DFT results

[at 0 K, r2SCAN] NaPbBiF6 (space group P3): largest clamped electro-optic coefficient = 15.41 pm/V, n³r^S in the optimum orientation = 86.2 pm/V, maximum clamped n³r/ε (ε along the applied field) = 1.80 pm/V
[r2SCAN] La4Hf3O12 (space group R-3): formation energy from the elements = -3.79 eV/atom